Calculated properties

* orthorhombic perovskite strontium zirconate (space group #62): diffusion Monte Carlo on cohesion (with LDA's fixed nodes, against r2SCAN) change in cohesive energy on going from DFT to diffusion QMC 0.06 eV atom⁻¹
* alpha-MgLiP: DFT (r2SCAN) E(ZrBeSi-type) − E(this structure) 191 meV per atom
* BeHg2Te3 (space group #36): AMSET (on r2SCAN's bands) electron mobility in the cell 765.4 cm2/V·s, hole mobility in the cell 80.1 cm2/V·s
* SrLi4As2 (space group #166): hybrid DFT (HSE06) calculated E_gap 1.47 eV
* ferberite (FeWO4) (space group P2/c): hybrid DFT (HSE06) net magnetization 0.00 μB/atom
* Ag2BaCl6 (space group #71): r2SCAN+rVV10 shear modulus of elasticity 11 GPa, elastic modulus (E) 31 GPa
* hexagonal manganese arsenide, (10-10)-oriented surface: DFT (r2SCAN) vacuum work function 4.86 eV
* GaTi2N MAX phase, (10-11)-oriented surface: DFT (r2SCAN) surface energy per unit area 2.01 J/m²
* YMn2B6 (space group Immm), (121) surface: DFT (r2SCAN) surface energy per unit area 2.18 J/m²
* GaMn2Si (space group #107): DFT (r2SCAN) maximum atomic magnetic moment μ_max 2.74 μ_B, spontaneous magnetization 0.10 T, magnitude of the spin polarization at the Fermi level 22 %
* YNi3Si3 (space group I4/mmm): DFT (r2SCAN) net magnetization 0.00 μB/atom
* zinc-blende InAs (space group F-43m): DFT (r2SCAN) formation enthalpy -0.39 eV atom⁻¹ [experiment: formation enthalpy -58.6 kJ/mol, or -0.304 eV/atom (298 K)]